{"formula": "In7P4As3", "sg": "R3m, rhombohedral", "case": "ordered R3m structure with 43% unlike-atom pairs", "xc": "DFT (r2SCAN)", "energy relative to the R3m order with 29% unlike pairs [meV/atom]": 0.108}
{"formula": "Sn3Si4Ge7", "sg": "R3m, rhombohedral", "case": "ordered R3m structure with 14% unlike-atom pairs", "xc": "AM05", "energy relative to the R3m order with 29% unlike pairs [meV/atom]": -0.183}
{"formula": "Pb3CdSnTe5", "sg": "R-3m", "case": "R3m order with 14% unlike pairs", "xc": "SCAN+rVV10", "remark": "doubtful: it includes the strain energy of another functional's geometry", "energy relative to the R3m order with 29% unlike pairs [meV/atom]": 1.574}
{"formula": "Al5P2AsSb2", "sg": "R3m, rhombohedral", "case": "ordered R3m structure with 14% unlike-atom pairs", "xc": "N12", "remark": "doubtful: it includes the strain energy of another functional's geometry", "energy relative to the R3m order with 29% unlike pairs [meV/atom]": -0.568}
{"formula": "Ge5SSe3Te", "sg": "R3m, rhombohedral", "case": "ordered R3m structure with 7% unlike-atom pairs", "xc": "BLYP", "remark": "doubtful: it includes the strain energy of another functional's geometry", "energy relative to the R3m order with 29% unlike pairs [meV/atom]": 0.340}